Calculated properties

With r²SCAN-D4//ωB97X-D3(BJ), we obtain for the gas-phase dissociative electron attachment e⁻ + Cr(CO)5(CNMe) → Cr(CO)4(CNMe)⁻ + CO (CNMe: methyl isocyanide) (remark: not checked against measurements; the double hybrid and the other functionals disagree) a reaction threshold energy from thermochemistry at 0 K of -0.01 eV.
Calculations on aqueous [Co(C2H4NO2)3]⁻ (octahedral, quartet, ligand bound by 3 amine N and 3 carboxyl O; ligand, in any protonation state: glycinate) with B3LYP-D4/C-PCM with no outer waters yield a highest normal-mode frequency (harmonic) of 3564 cm-1.
With r²SCAN molecular dynamics, we obtain for one impact of a neutral 25 eV Ne atom on clean Si(100) surface with the p(2×2) buckled-dimer reconstruction (0 K slab, normal-incidence trajectory whose line lies 1.79 Å from one Si at the top and 0.84 Å from another Si 1.4 Å under the top) (remark: not checked against measurements; one trajectory, not a mean) a count of broken slab bonds among the remaining atoms after relaxation of 0.00.
With r2SCAN meta-GGA, we obtain for an O atom (bonded to 3 Ga; 3.06 Å from the defect) at interstitial H (charge +1; as a hydroxyl; nearest metals Ga at 2.5 Å, Ga at 2.5 Å, Zn at 2.9 Å, In at 3.0 Å and In at 4.0 Å) in a-In–Ga–Zn–O with cation ratio In:Ga:Zn = 1:2:1 (remark: not checked against measurements; a learned potential made the glass; includes a lasting rearrangement of the glass; without the cell's charged background, about 0.2 eV higher per unit of positive charge; with the core hole its sign may differ) an initial-state O 1s core-level binding energy shift relative to the O average in the defect-free film of 0.30 eV and an initial-state O 1s core-level shift (CLS) from the same atom's binding energy in the pristine structure of -0.13 eV.
Calculations on CHCCHCC on Al/Ru-terminated RuAl(110) with rev-vdW-DF2 (remark: this method missed its lab check) yield a ΔE_form (ref. CH4(g) and H2(g)) of 5.82 eV.
Calculations on zinc blende GaN with Li on 12.5% of the cation sites and Ti on 25% of the cation sites (stress-free, one quasi-random Ga30Ti12Li6N48 cell) with r²SCAN+rVV10 yield a mean q_B(Ga) of 1.63 e, a mean q_B(Li) of 0.87 e, a mean q_B(Ti) of 2.02 e and a mean q_B(N) of -1.64 e.
With HSE06 ΔSCF on r²SCAN+rVV10 geometries, we obtain for a surface Hf atom (bonded to 6 O, and to F of the adsorbate; 1.0 Å below the adsorbate-free surface's top heavy atom) beside reacted ClF3 (split into ClF (on O) and 2 × F (on Hf)) on clean m-HfO2(001) (0.95 nm⁻² coverage) (remark: its lab check passed, but had no case like this; the surface is metastable, as it has a lower form; other products may be lower; less sure for a transition metal in a compound) a Hf 4f7/2 binding energy shift relative to the substrate peak of -0.02 eV.
With HSE06 on r²SCAN geometries, we obtain for an O atom (bonded to 3 In and 1 Zn; 2.90 Å from the defect) at an O vacancy holding two H (charge +2; as one H on metal and a hydroxyl; the missing O was bonded to 3 In; nearest metals In at 2.1 Å, In at 2.1 Å, In at 2.2 Å, In at 3.0 Å and In at 3.5 Å) in a-In–Ga–Zn–O with cation ratio In:Ga:Zn = 4:1:1 (remark: such values missed their lab check; a learned potential made the glass; the structure isn't a minimum in HSE06) a ¹⁷O NMR quadrupolar coupling parameter C_Q of -3.59 MHz.
With transition-state theory on RPBE with PBEsol's prefactor, we obtain for an isolated Mo adatom on Pt(111) under 1.5% biaxial tensile strain (remark: not checked against measurements; the prefactor is assumed, and may be tenfold off) an exchange frequency per pathway with a surface atom at 25 °C of 32 s⁻¹, an exchange frequency per pathway with a surface atom at 100 °C of 5700 s⁻¹, an exchange frequency per pathway with a surface atom at 250 °C of 2.1e+06 s⁻¹ and an exchange frequency per pathway with a surface atom at 400 °C of 5.7e+07 s⁻¹.
With rev-vdW-DF2//r²SCAN+rVV10, we obtain for the reaction Ge-O-H* + ZrCl4 → Ge-O-ZrCl3* + HCl (next cycle's ligand exchange; following O-H* + GeCl4 → O-GeCl3* + HCl and then O-GeCl3* + H2O → O-GeCl2(OH)* + HCl and then O-GeCl2(OH)* + H2O → O-GeCl(OH)2* + HCl and then O-GeCl(OH)2* + H2O → O-Ge(OH)3* + HCl; the grafted Ge is bonded to one O of the surface) on hydroxylated α-cristobalite SiO2(101) (single silanols, 4.9 OH/nm²) (1.63 nm² supercell) (remark: not checked against measurements) an energy change on reactant adsorption (adsorbed minus separated) of -1.36 eV, a final-state energy with the by-product desorbed, referenced to the isolated reactants of -0.20 eV, an energy of the separated products relative to the separated reactants for the best site identified of -0.50 eV, an E(adsorbed products before desorption) − E(separated reactants) of -0.65 eV and an energy required to desorb the gaseous product of 0.45 eV.
With RPBE, we obtain for Ge dangling bond with two Ge and one O back bonds near the Ge(001)/SiO2 interface (0.6 Å into the Ge from interface 1, total charge 0, reaction: Ge• + HF → Ge-F + H) (remark: one path at one site in one model; not checked against measurements) a ΔE_rxn (separated reactants → separated products) of 1.48 eV.
With PBEsol on HSE06 geometries, we obtain for B on N's site next to Be on B's site in h-BN (P63/mmc) (at the measured lattice, charge 0, spin 1/2, about Cs symmetry) a total boron spin population of 0.70 electrons, a total beryllium spin population of 0.08 electrons and a total nitrogen spin population of 0.22 electrons.
With RPBE//rev-vdW-DF2, we obtain for an adlayer of N(CH3)2 on Al/Cu-terminated η2-CuAl(001) (axes b < c < a) (1.23 nm² cell) (remark: not checked against measurements; the surface itself rearranges) a mean formation energy per adsorbate at 2.4 per nm², referenced to CH4(g), NH3(g) and H2(g) of 1.81 eV, a mean formation energy per adsorbate at 3.2 per nm², referenced to CH4(g), NH3(g) and H2(g) of 1.90 eV, a mean formation energy per adsorbate at 4.1 per nm², referenced to CH4(g), NH3(g) and H2(g) of 2.11 eV and a mean formation energy per adsorbate at 4.9 per nm², referenced to CH4(g), NH3(g) and H2(g) of 2.30 eV.
With r2SCAN meta-GGA, we obtain for Fe substituting for Cu at the unstable stacking fault for 1/2[1-10] slip on (110) in Cu (copper) (Fm-3m) (remark: not checked against measurements) a segregation energy at the site closest to the fault plane (negative = bound) of -0.023 eV.
Calculations on the etch step *GeCl2 + HCl(g) → *GeCl2-Cl + H (on 1 O) (HCl splitting its H-Cl bond; once the site has reacted with 2 HCl) on pristine rutile GeO2(110) (1.07 nm² surface cell) with RPBE//r²SCAN+rVV10 (remark: not checked against measurements; sensitive to the slab's thickness) yield an activation barrier relative to the adsorbed reactants of 0.99 eV, a barrier height relative to the separated reactants of 1.04 eV and a largest energy rise from any state to a later one on the reaction profile (overall barrier) of 1.04 eV.
With PBEsol on HSE06 geometries, we obtain for Li on Zn's site next to Mg on Zn's site in InGaZnO4 (P2/m) (Ga and Zn ordered in rows, charge +1, spin 1, about Cs symmetry, nucleus: In with 6 O at 2.15 to 2.26 Å, 3.1 Å from the atom with the most spin, mean of 2 alike) (remark: the isotropic part lacks core polarization) an isotropic part of the ¹¹⁵In hyperfine interaction of -21.9 MHz and a b(¹¹⁵In) (A∥ = a + 2b) of -0.43 MHz.
With r²SCAN+rVV10, we obtain for SiMe2(NMe2)2 adsorbed on bare MgO(100) (non-dissociative adsorption, θ = 0.71 nm⁻²) a Bader net charge on the adsorbed molecule or its fragments of -0.10 e and an adsorbate-induced shift of the vacuum level of -0.66 eV.
Calculations on free-standing wz-AlN(0001) (bulk space group P6_3mc, thickness of 6 cation layers) (2×2 cell (33 Å²), adsorbed ion pairs at 4 per cell, F⁻ on the positive face, H⁺ on the negative face) with PBEsol on r²SCAN+rVV10 geometries (remark: not checked against measurements; unsure, as the film's gap is nearly or fully closed in r2SCAN+rVV10; includes the effect of the field from its faces' net charge; the bare film is only metastable) yield a formation energy per pair of surface charges from the clean film and HF (negative when energetically favoured) of -3.674 eV.
Calculations on RuSi (ruthenium monosilicide) (Pm-3m) (under equibiaxial tensile strain in the (111) plane, relaxed along the normal) with r2SCAN meta-GGA yield an interatomic distance of the most elongated Ru-Si neighbor pair at 0% applied biaxial strain of 2.523 Å, an interatomic distance of the most elongated Ru-Si neighbor pair at 0.8% applied biaxial strain of 2.538 Å, an interatomic distance of the most elongated Ru-Si neighbor pair at 2% applied biaxial strain of 2.562 Å and an interatomic distance of the most elongated Ru-Si neighbor pair at 4% applied biaxial strain of 2.603 Å.
With HISS + transition-state theory with a kT/h prefactor, we obtain for a Si dangling bond (backed by three Si, a centre of the Pb family) near the interface of SiO2 on Si(001) (0.9 Å into the Si from interface 1, total charge 0, reaction: Si-H + H′2 → Si-H′ + HH′) (remark: one path at one site in one model; the same calculation in HSE06 missed its lab check) a base-10 logarithm of the zero-point-corrected forward rate in s⁻¹ at 125 °C of -22.9, a base-10 logarithm of the zero-point-corrected forward rate in s⁻¹ at 400 °C of -8.1, a log10 k_−1 (k_−1 in s⁻¹, reverse step, ZPE-corrected) at 125 °C of -21.2 and a log10 k_−1 (k_−1 in s⁻¹, reverse step, ZPE-corrected) at 400 °C of -7.0.
With HSE06 on r²SCAN geometries, we obtain for an H atom (of a hydroxyl; nearest O at 0.968 and 1.91 Å; its O has Ga at 1.89 Å (which has 5 O), Zn at 1.95 Å (4 O)) at interstitial H (charge +1; as a hydroxyl; nearest metals Zn at 2.4 Å, Ga at 2.4 Å, Ga at 2.6 Å, Zn at 2.6 Å and Ga at 2.8 Å) in gallium zinc oxide (amorphous, 2 Ga per 1 Zn) (remark: such values missed their lab check, which had only other elements; a learned potential made the glass; includes a lasting rearrangement of the glass) a ²H quadrupolar coupling constant (C_Q) of 0.283 MHz and an asymmetry parameter η of the electric field gradient tensor of 0.05.
Calculations on the reaction Si-O + HBr → Si-Br + H-O of one molecule with one Si-O bond in FSG dielectric (SiOF) with [F] = 7 at.% (Si36F8O68) (for a single 1.62 Å bond selected for its low transition-state energy, attacked Si coordinated by 1 F and 3 O, leaving O by 2 Si, Si–O–Si angle 122°) with r²SCAN+rVV10 (remark: the glass is a bond-switching model) yield a zero-point contribution to the precursor-state energy (referenced to the gas-phase molecule and pristine glass) of 0.04 eV.
With HSE06 on r²SCAN geometries, we obtain for an O atom (neighbours Ga at 1.81 Å (which has 3 O), Zn at 1.93 Å (4 O), Zn at 1.98 Å (4 O); 2.87 Å from the defect) at an O vacancy holding one H (charge +1; as H on metal; the missing O was bonded to 1 Ga and 3 Zn; nearest metals Zn at 1.9 Å, Ga at 2.0 Å, Zn at 2.0 Å, Zn at 2.4 Å and Zn at 3.1 Å) in amorphous Ga-Zn oxide (Ga:Zn = 1:5) (remark: such values missed their lab check; a learned potential made the glass) a ¹⁷O NMR quadrupolar coupling parameter C_Q of 5.31 MHz and an asymmetry parameter η of the electric field gradient tensor of 0.10.
Calculations on CF4 adsorbed on fluorinated bixbyite In2O3(111), with 3.4 bridging F per nm² (coverage 0.56 per nm², intact) with r²SCAN+rVV10 yield a slab deformation energy of 0.00 eV, a molecular deformation energy on adsorption of 0.01 eV, a ΔE_int of the deformed adsorbate and slab of -0.42 eV, a change in nonlocal dispersion energy on adsorption of -0.23 eV, a ZPE change on adsorption of 0.01 eV and a highest harmonic vibrational frequency of the adsorbate of 1284 cm-1.